First-principles data

Fe3Ni4Pd (space group Pmma, no. 51)
functional: r²SCAN
V/N: 11.6 Å^3/atom

Hg2S4Si (space group I-42m, no. 121)
functional: r2SCAN+rVV10
distance to the convex hull: 12 meV per atom
cohesive energy: 3.11 eV atom⁻¹
volumetric mass density: 5.47 g cm⁻³
formation energy with SOC: -0.456 eV atom⁻¹

I2LaO2Y (space group P4mm, no. 99)
functional: r2SCAN+rVV10
electron DOS effective mass: 2.2 m_0
conduction-band effective DOS at 300 K: 8e+19 cm⁻³
spacing of the two lowest CBs: 0.28 eV
hole eff. mass: 0.89 m_0
valence-band density-of-states effective mass: 6.4 m_0
valence band effective density of states Nv at 300 K: 4.1e+20 cm⁻³

F2La2N (space group P-3m1, no. 164)
functional: r2SCAN+rVV10
2p orbital population per F atom (occupied states): 5.4
fluorine 2p band centre (filled states only, Fermi level at zero): -7.77 eV

GaHf3N2 (space group P63/mmc, no. 194)
functional: r²SCAN
total DOS at the Fermi energy calculated with SOC: 0.36 per eV per atom

LiCaPt2Si2 (space group P-3m1)
functional: r²SCAN
free-carrier plasma frequency: 6.22 eV
RMS Fermi velocity: 8.53 ×10⁵ m/s
electrical resistivity times electron MFP: 11.5 ×10⁻¹⁶ Ω m²
min. plasma freq.: 3.19 eV
largest principal plasma frequency: 7.28 eV
product of bulk resistivity and mean free path (ρ0λ) along the optimal axis: 8.85 ×10⁻¹⁶ Ω m²

Al2GeNiO6 (space group R3, no. 146)
functional: r2SCAN+U
V/N: 9.0 Å^3/atom

Sc6Ni7Zn16 (space group Fm-3m)
functional: r²SCAN
ε′(633 nm): -4.0
imaginary part of the dielectric function at 633 nm: 15

InPdRu2Sc4 (space group R-3m, no. 166)
functional: r²SCAN
average net Bader charge per Sc atom: 1.52 e
average net Bader charge per Ru atom: -1.80 e
average net Bader charge per Pd atom: -1.57 e
average net Bader charge per In atom: -0.89 e

Br2PS4Tl5 (space group Amm2, no. 38)
functional: r2SCAN+rVV10
avg. Bader vol. (Tl): 32.1 Å3
avg. Bader vol. (P): 10.5 Å3
avg. Bader vol. (S): 29.2 Å3
avg. Bader vol. (Br): 35.0 Å3

C5H6N3NaO7 (space group P21/m)
functional: r2SCAN+rVV10
dE_g/dP: -27.6 meV/GPa
theoretical change in band gap per unit volumetric strain: 0.44 eV
theoretical slope of the minimum direct gap vs. ln(V/V0): 0.51 eV
bulk modulus of elasticity: 16.1 GPa

C2NbSn2Ti3 (space group P3m1, no. 156)
functional: r²SCAN
λ at the reflectance dip: 610 nm
reflectance at the local minimum of the reflection spectrum: 44 %

As3Ge2TeY6 (space group C2/m, no. 12)
functional: r2SCAN+rVV10
free-carrier plasma frequency: 2.53 eV
RMS Fermi velocity: 4.57 ×10⁵ m/s
electrical resistivity times electron MFP: 38.2 ×10⁻¹⁶ Ω m²
min. plasma freq.: 2.05 eV
largest principal plasma frequency: 3.20 eV
product of bulk resistivity and mean free path (ρ0λ) along the optimal axis: 23.5 ×10⁻¹⁶ Ω m²

MgO10V4 (space group Pm, no. 6)
functional: r2SCAN+U shifted to the HSE06 gap
theoretical excess of the optical onset over the energy gap: 0.06 eV
E_onset (direct absorption, α = 10/μm): 2.81 eV
absorption coefficient at 589 nm from direct transitions: 0.00 per μm
ideal solar cell efficiency for a 0.5 μm thick absorber with direct absorption only: 10.4 %

MgO12Rh3Sr4 (space group Im-3m, no. 229)
functional: r²SCAN
formation energy per atom: -1.99 eV atom⁻¹

Ti3Nb2Mo3 (space group Immm)
functional: r²SCAN
theoretical bandgap energy: 0.00 eV